Task: estimate the r²SCAN+D3(BJ) result for Nb3VO10 (niobium vanadium oxide) [Pm].
Answer: electron effective mass 1.23 m0

Q: What does LDA (VWN) give for ScZn2 [P-3m1]?
A: The calculated electronic band gap is 0.00 eV.

Q: What does HSE06 give for Hf2NbN3 (hafnium niobium nitride) [Immm]?
A: The mean atomic volume is 11.2 Å³ per atom.

Q: What does SevenNet-0 (machine-learned potential) give for CeAg2Cd intermetallic [Fm-3m]?
A: The mean atomic volume is 22.8 Å³ per atom.

Q: What does BEEF-vdW give for La4O (lanthanum oxide) [Pm-3m]?
A: The mean atomic volume is 28.7 Å³ per atom.

Q: What does DD-r²SCANH+SOC give for Li3Tl2Br5 (lithium thallium bromide) [C2/m] (-0.5% biaxial strain in the (001) plane)?
A: The calculated electronic band gap is 4.68 eV.

Q: What does HSE12s give for SrZn2Bi2 intermetallic [C2/m]?
A: The mean atomic volume is 29.6 Å³ per atom.

Q: What does r²SCAN give for Pb2ZnSnTe4 (lead zinc tin telluride) [R-3m]?
A: The wavenumber of the lowest-lying optical phonon at the Brillouin zone centre (negative if imaginary) is -44.40 cm^-1.

Task: estimate the PBEsol on HSE06 bands + spin-orbit coupling result for ordered Mg0.5Zn0.5O [I4_1/amd] (-2.25% biaxial strain in the (001) plane).
Answer: isotropically averaged electron mobility μe at 300 K 184.2 cm²/Vs, average electron mobility in the strained plane at 300 K 200.0 cm²/Vs and μn (300 K, normal to strain plane) 152.5 cm²/Vs

Task: estimate the mTASK result for Cs2Li4Br5Cl [I-42m] (at 1 GPa).
Answer: calculated electronic band gap 7.99 eV

Task: estimate the r²SCAN result for ordered AlSiAs0.75P0.25 [Cm].
Answer: static dielectric constant 10.8

Task: estimate the rMS-RPBEl result for Ti2CN [Pmma] (remark: doubtful: it includes the strain energy of another functional's geometry).
Answer: formation energy from the elements -1.10 eV per atom

Task: estimate the HSEsol result for MgY2Al intermetallic [Immm].
Answer: calculated electronic band gap 0.00 eV

Task: estimate the PBEsol result for V4AlSnC2 (vanadium aluminum tin carbide) [P-6m2].
Answer: mean atomic volume 12.4 Å³ per atom

Q: What does r²SCAN give for LiNbO3-type ZnSnO3 [R3c]?
A: The direction-averaged optical dielectric constant is 4.324 and the orientationally averaged refractive index in the long-wavelength limit is 2.079.

Task: estimate the HSE06 result for Na2YScSe3S [Pm].
Answer: formation energy from the elements -1.90 eV per atom